{"compound": "Zn-doped tetragonal (P42/nmc) Hf0.5Zr0.5O2 with Zn on 9.38% of cation sites and compensating vacancies on 4.69% of O sites", "system": "σ = 0, single SQS configuration, Zr15Hf14Zn3O61", "method": "r2SCAN+rVV10", "remark": "the tetragonal cell is distorted, and is tetragonal only on average", "average effective coordination number of Zn": 4.1, "average bond length lav of Zn [Å]": 2.015, "average effective coordination number of Hf": 6.6, "average bond length lav of Hf [Å]": 2.129, "average effective coordination number of Zr": 6.6, "average bond length lav of Zr [Å]": 2.143}
{"compound": "reaction Al(acac)(CH3)2* → Al(CH3)2* + acac* on Rh(111)", "system": "acac: acetylacetonate", "method": "r2SCAN+rVV10//rev-vdW-DF2", "remark": "the same calculation in rev-vdW-DF2 missed its lab check; the slab's lower magnetic state isn't used", "energy of the activated complex relative to the reactant in the gas phase [eV]": -1.59}